First-principles data

At the DFT (PBEsol) level, Ti₂Fe₃SbTe (Fd3̄m, No. 227) shows a density of 8.20 g/cc and a DOS at EF of 0.67 per eV per atom.